Simulation summary

compound & symmetry & system & functional & remark & effective mass of electrons [m0] \\
\hline
rhombohedral ZrSiC$_{2}$ & R3m, #160 & - & DFT-PBEsol & - & 0.49 \\
tetragonal Lu$_{2}$ScInN$_{4}$ & P4/mmm, #123 & - & DFT-r2SCAN & - & 0.10 \\
rhombohedral MgCdZn$_{2}$Te$_{4}$ & R3m, #160 & - & DFT (LDA) & - & 0.09 \\
Ge3Si & P-4m2 & at 6 GPa & DFT (LDA) & doubtful & 0.38 \\
CsBaCO3F & P-6m2 & - & vdW-DF-cx & - & 0.51 \\
monoclinic K$_{2}$SnCd$_{2}$Te$_{4}$ & C2/m, #12 & - & DFT-HSE06 & doubtful & 0.29 \\
Ga2SeTe2 & Imm2 & - & DFT-PBEsol & doubtful & 0.27 \\
trigonal IrTeBr & P3m1, #156 & - & r2SCAN+D3(BJ) & - & 1.01 \\